* KPuSn2F8 in P-1: r²SCAN unsigned on-site spin magnetic moment (Pu, w/ SOC) 4.17 μB, net spin magnetisation including spin-orbit coupling 4.86 μB per formula unit
* TlPu3O9 in P-1: r2SCAN+U unsigned on-site spin magnetic moment (O, w/ SOC) 0.11 μB, net spin magnetisation including spin-orbit coupling 6.64 μB per formula unit
* Hf<sub>2</sub>Co<sub>3</sub>Ru in P6<sub>3</sub>/mmc, no. 194: r²SCAN unsigned on-site spin magnetic moment (Hf, w/ SOC) 0.16 μB, unsigned on-site spin magnetic moment (Co, w/ SOC) 1.46 μB
* CrTa<sub>2</sub>O<sub>5</sub>N in Cmmm, no. 65: r2SCAN+U unsigned on-site spin magnetic moment (Cr, w/ SOC) 2.45 μB